When the reaction N-ZrCl2(NH2)* + NH3 → N-ZrCl(NH2)2* + HCl (co-reactant's ligand exchange; following N-H* + ZrCl4 → N-ZrCl3* + HCl and then N-ZrCl3* + NH3 → N-ZrCl2(NH2)* + HCl; the grafted Zr is bonded to one N and three NH2 of the surface) on β-Si3N4(0001) with 6.0 NH2 and 6.0 NH per nm² (1.50 nm² cell) is calculated with HSE06-D3(BJ)//r2SCAN+rVV10 (remark: r2SCAN+rVV10 missed its lab check on barriers), the activation barrier (from the adsorbed state) is 0.98 eV, the transition-state energy (relative to the separated reactants) is 0.49 eV, the reverse barrier (from the adsorbed products) is 0.90 eV and the overall barrier (largest rise from any state to a later one, desorption included) is 1.88 eV. We ran HSE06-D3(BJ)//r2SCAN+rVV10 on the etch step *Ga + *NH2 + HF(g) → *Ga-F + NH3(g) (HF turning NH2 into NH3; once the site has reacted with 1 HF) on GaN(10-10) with all outermost Ga and N atoms singly capped by F and H respectively (0.99 nm² cell) (remark: not checked against measurements; a higher saddle may lie on the way; the saddle covers only a later part of the step) and found that its activation barrier (from the adsorbed state) is 1.22 eV and its transition-state energy (relative to the separated reactants) is 0.65 eV. We ran HSE06-D3(BJ)//r2SCAN+rVV10 on the reaction PH3(g) + CH3* → PH2* + CH4(g) (exchange with a surface group; the molecule's H atom bonds to the surface group's C atom, and the rest of the molecule stays on the surface) at a surface In atom at the trench's edge on β2 phase of the otherwise clean InAs(001)-(2×4) surface (a neighbouring As bears H, 2.96 nm² cell) (remark: not checked against measurements) and found that its activation barrier (from the adsorbed state) is 1.23 eV, its transition-state energy (relative to the separated reactants) is 0.37 eV and its reverse barrier (from the adsorbed products) is 1.25 eV. When the reaction SnCl2(g) → SnCl2* (addition to dangling bonds; the Sn atom bridges the two sites) at the two atoms of one dimer (bare Ge and bare Ge) on otherwise H-covered Ge(001)-2×1 (2.56 nm² cell) is calculated with r2SCAN+rVV10 (remark: this method missed its lab check on barriers; a barrierless path may exist; a lower path may exist), the activation barrier (from the adsorbed state) is 0.93 eV, the transition-state energy (relative to the separated reactants) is -0.96 eV and the reverse barrier is 0.34 eV. When the etch step *RuF + *F → RuF2(g) (the Ru is an adatom, and takes F from the terrace) on RuAl(110) with 1.0 F per square nanometre adsorbed on its terrace (1.00 nm² cell) is calculated with r2SCAN+rVV10 (remark: not checked against measurements; r2SCAN+rVV10's magnetism here may be an artefact), the activation barrier is 1.05 eV. We ran r2SCAN+rVV10 on the reaction SiH2Cl2(g) → SiHCl2* + H* (dissociative adsorption) at neighbouring atoms of two dimers in one row (bare Si and bare Si) on clean Si(001)-(2×1) surface (2.36 nm² cell) (remark: this method missed its lab check on barriers; the path was followed in a higher electronic state) and found that its activation barrier (from the adsorbed state) is 0.36 eV and its overall barrier (largest rise from any state to a later one) is 0.36 eV. We ran rev-vdW-DF2//r2SCAN+rVV10 on the reaction O-H* + Mg(EtCp)2 → O-Mg(EtCp)* + EtCpH (first ligand exchange) on hydroxylated α-Al2O3(0001), with 15.3 bridging OH per nm² (1.37 nm² cell) (remark: r2SCAN+rVV10 missed its lab check on barriers) and found that its activation barrier (from the adsorbed state) is 0.89 eV, its transition-state energy (relative to the separated reactants) is -0.51 eV, its reverse barrier (from the adsorbed products) is 1.40 eV and its overall barrier (largest rise from any state to a later one, desorption included) is 0.89 eV. When the reaction Sn-O-H* + GaMe3 → Sn-O-GaMe2* + CH4 (next cycle's ligand exchange; following O-H* + SnCl4 → O-SnCl3* + HCl and then O-SnCl3* + H2O → O-SnCl2(OH)* + HCl and then O-SnCl2(OH)* + H2O → O-SnCl(OH)2* + HCl and then O-SnCl(OH)2* + H2O → O-Sn(OH)3* + HCl; the grafted Sn is bonded to one O and one OH of the surface) on α-cristobalite SiO2(101) with 4.9 single silanols per nm² (1.63 nm² cell) is calculated with r2SCAN+rVV10 (remark: this method missed its lab check on barriers; the starting surface has a lower form), the activation barrier (from the adsorbed state) is 0.76 eV, the transition-state energy (relative to the separated reactants) is -0.24 eV, the reverse barrier (from the adsorbed products) is 1.67 eV and the overall barrier (largest rise from any state to a later one, desorption included) is 0.76 eV. We ran r2SCAN+rVV10 on the etch step PF3(g) → F (on 1 Ti) + PF2 (on 1 O and 1 Ti) (PF3 breaking its P-F bond) on bare tetragonal SrTiO3(001), TiO2-ended (1.21 nm² cell) (remark: not checked against measurements) and found that its activation barrier (from the adsorbed state) is 0.02 eV, its transition-state energy (relative to the separated reactants) is -0.63 eV, its reverse barrier is 1.54 eV and its overall barrier (largest rise from any state to a later one) is 0.02 eV. When the reaction SiH2Cl2(g) + H* → SiH2Cl* + HCl(g) (exchange with a surface group; the molecule's Si atom gives one of its own H atoms to the leaving group, and takes the surface's) at a surface Si atom on SiC (4H polytype, (11-20) face, H-covered) (1.07 nm² cell) is calculated with RPBE//r2SCAN+rVV10 (remark: not checked against measurements; a lower path may exist), the activation barrier (from the adsorbed state) is 2.84 eV, the transition-state energy (relative to the separated reactants) is 3.00 eV, the reverse barrier (from the adsorbed products) is 1.74 eV and the overall barrier (largest rise from any state to a later one, desorption included) is 3.00 eV. When the ligand transfer F* + BCl3 → Cl* + BFCl2, which hands Cl to a top Sn atom (originally bonded to 6 F; already with 2 Cl in place of as many F) on SnF4 (001) (1.65 nm² cell) is calculated with r2SCAN+rVV10 (remark: this method missed its lab check on barriers), the activation barrier (from the adsorbed state) is 0.60 eV, the transition-state energy (relative to the separated reactants) is 0.29 eV and the reverse barrier (from the adsorbed products) is 0.04 eV. We ran ωB97M-V//r2SCAN+rVV10 on the ligand transfer F* + CH3COCl → Cl* + CH3COF, which hands Cl to a top Zn atom (originally bonded to 4 F and 1 O) on F-terminated wurtzite ZnO(10-10) with 11.9 F/nm² (1.34 nm² cell) (remark: r2SCAN+rVV10 missed its lab check on barriers; a higher saddle may lie on the way; other bonds change too; the barrier may be largely the molecule's release from another site; the surface is metastable, as it has a lower form) and found that its activation barrier (from the adsorbed state) is 0.29 eV. We ran ωB97M-V//r2SCAN+rVV10 on the reaction H2(g) + Cl* → H* + HCl(g) (exchange with a surface group; the molecule's H atom bonds to the surface group's Cl atom, and the rest of the molecule stays on the surface) at a surface In atom on otherwise clean InP(110) (a neighbouring P bears H, 1.47 nm² cell) (remark: not checked against measurements; the products lie above the transition state; the saddle covers only part of the step) and found that its activation barrier (from the start of the path) is 0.58 eV, its transition-state energy (relative to the separated reactants) is 0.43 eV and its overall barrier (largest rise from any state to a later one, desorption included) is 1.36 eV. When the etch step CH3F(g) → CH3 (on 1 Sb) + F (on 1 Ga) (CH3F breaking its C-F bond) on bare GaSb(110) (1.58 nm² cell) is calculated with RPBE//r2SCAN+rVV10 (remark: not checked against measurements), the activation barrier (from the adsorbed state) is 0.81 eV, the transition-state energy (relative to the separated reactants) is 0.88 eV, the reverse barrier is 1.71 eV and the overall barrier (largest rise from any state to a later one) is 0.88 eV. When the reaction O-Sn(OMe)3* + H2O → O-Sn(OH)(OMe)2* + MeOH (co-reactant's ligand exchange; following O-H* + Sn(OMe)4 → O-Sn(OMe)3* + MeOH; the grafted Sn is bonded to one O and one OH of the surface) on hydroxylated rutile SnO2(110), with 4.7 terminal OH and 4.7 bridging OH per nm² (1.29 nm² cell) is calculated with HSE06-D3(BJ)//r2SCAN+rVV10 (remark: r2SCAN+rVV10 missed its lab check on barriers; a barrierless path may exist; a lower path may exist; sensitive to the slab's thickness; the starting surface has a lower form), the activation barrier (from the adsorbed state) is 0.49 eV, the transition-state energy (relative to the separated reactants) is -0.27 eV, the reverse barrier (from the adsorbed products) is 0.20 eV and the overall barrier (largest rise from any state to a later one, desorption included) is 0.81 eV. We ran ωB97M-V//r2SCAN+rVV10 on the ligand transfer F* + AlCl(CH3)2 → Cl* + AlF(CH3)2, which hands Cl to a top Sc atom (originally bonded to 5 F; already with 1 Cl in place of as many F) on ScF3(100) surface at its five-coordinated site (1.62 nm² cell) (remark: r2SCAN+rVV10 missed its lab check on barriers; a higher saddle may lie on the way; a lower path may exist; other bonds change too; the saddle covers only part of the step; the saddle may be that of another motion) and found that its activation barrier (from the adsorbed state) is 1.08 eV, its transition-state energy (relative to the separated reactants) is -1.15 eV and its reverse barrier (from the adsorbed products) is 0.54 eV.